Computed values

* the gas-phase dissociative ionization e⁻ + TaCl4(NSi2H6) → TaCl4⁺ + NSi2H6 + 2 e⁻: B2GP-PLYP-D3(BJ)//ωB97X-D3(BJ) (remark: not checked against measurements) Eth (thermochemical, 0 K) 11.26 eV
* gas-phase dissociative electron attachment e⁻ + SiH3(OiPr) → SiH2(OiPr) + H⁻: PBE0-D3(BJ)//ωB97X-D3(BJ) (remark: not checked against measurements) Eth (thermochemical, 0 K) 3.11 eV
* gas-phase dissociative ionization e⁻ + PH(OMe) → P(OMe)⁺ + H + 2 e⁻: PBE0-D3(BJ)//ωB97X-D3(BJ) (remark: not checked against measurements) Eth (thermochemical, 0 K) 11.07 eV
* gas-phase dissociative ionization e⁻ + SnMe3(CH2Ph) → SnMe2(CH2Ph)⁺ + CH3 + 2 e⁻: PBE0-D3(BJ)//ωB97X-D3(BJ) (remark: not checked against measurements) Eth (thermochemical, 0 K) 8.87 eV